- ZnCsBr3 in P6_3/mmc: PET-OMat-S (machine-learned potential) elastic tensor component C44 1.29 GPa, Poisson's ratio (Voigt–Reuss–Hill average) 0.344
- rutile TiO2, +3% biaxial strain in the (001) plane: PBEsol harmonic mean of the directional hole effective masses 1.722 m0 [experiment: unstrained TiO2 (anatase, I41/amd): hole mass 0.8 m_e (298 K)]
- PtZrS2Se2, nanosheet: PBEsol (remark: doubtful) EA 4.99 eV
- AuPt in P-6m2: PET-MAD-S 1.6 (machine-learned potential) enthalpy of formation 0.06 eV/atom